| compound | space group | system | theory | remark | result |
|---|---|---|---|---|---|
| 4H-SiC | - | substitutional Ru impurity at the Si site, 4H structure, h site of the Si sublattice, 1e20 uncharged defects per cm³, mean over all directions | HSE06 (partly with r2SCAN force constants) + T-matrix and Boltzmann transport | the same calculation in r2SCAN missed its lab check; from a small supercell, whose images affect the defect strongly | κph at 300 K for a 20 nm phonon-boundary scattering length 26.4 W/(m·K); κph at 300 K for a 100 nm phonon-boundary scattering length 57.2 W/(m·K); κph at 300 K for a 1000 nm phonon-boundary scattering length 94.6 W/(m·K) |
| amorphous-phase InGaZnO4 | - | Ga atom (bonded to 5 O; 2.97 Å from the defect) at interstitial H (charge -1; as a hydroxyl; nearest metals Ga at 2.4 Å, Ga at 2.6 Å, Zn at 2.9 Å, In at 2.9 Å and Zn at 3.0 Å) | HSE06 on r2SCAN geometries | such values missed their lab check; a learned potential made the glass; it may ionize in a larger cell; metals trap two of the electrons, and in HSE06 such forms are almost never as stable as charge +1; includes a lasting rearrangement of the glass; the sign means little, as η is near 1 | NQCC C_Q for Ga-71 17.5 MHz |
| ScI3 | R-3 | - | rev-vdW-DF2 | - | nearest I–Sc separation 2.885 angstrom |
| F-43m SiGe host with nitrogen incorporated at 3.7% of the germanium lattice positions (8.7×10²⁰ cm⁻³) | - | ordered alloy, neutral dopants in a periodic supercell, undoped r2SCAN lattice parameters, 3m site symmetry, without SOC | r2SCAN | not checked against measurements; another form is close in energy, and other methods may prefer it | energy separation of the L valley from the lowest conduction band minimum in the undoped crystal 0.421 eV; L-valley energy relative to the conduction band edge (doped minus undoped) 0.120 eV |